Simulation summary

CHGNet 0.3.0 (machine-learned potential) gives the zinc indium scandium oxide Zn4InScO7 (#194) (+2% equibiaxial strain in (0001)) a mean atomic volume of 13.1 Å^3/atom.
PBEsol gives Sn2GeSi (R3m) (at 1 GPa) (remark: without LO-TO splitting) a maximum zone-center phonon frequency (no LO-TO splitting) of 371 cm^-1.
PBE predicts that the Ru-Co-Sn-Al compound RuCoSnAl (#99) (-2% equibiaxial strain in (001)) has a strain perpendicular to the (001) plane of 1.897 %.
PBE gives GeHfO8Zr2 (#82) a conduction-band effective mass of 1.25 m_e.